Simulation summary

Compound  Symmetry  Case  Functional  Remark  Result
Ca3SeC3  Cmmm  +1% uniaxial strain along [010]  vdW-DF-C09  -  mean atomic volume 20.7 Å³ per atom
LiTaF6  C2/m  at the lattice parameters of LiVF6  r²SCAN  without LO-TO splitting  highest phonon wavenumber at q = 0 (without LO–TO splitting) 723 cm^-1